First-principles data

HgCd3As2Br2 [P2/m] by r2SCAN+rVV10 => me* 0.18 mₑ
TaNiGa [F-43m] by r2SCAN, Reuss's bound at 300 K => r2SCAN Reuss-averaged bulk modulus at 300 K 177.9 GPa
Mg2AlNbO6 [R3] by DFT (r2SCAN) => bulk modulus B 175 GPa
Ca2AlTaN4 [I-4] by hybrid DFT (HSE06) => calculated band gap 4.3 eV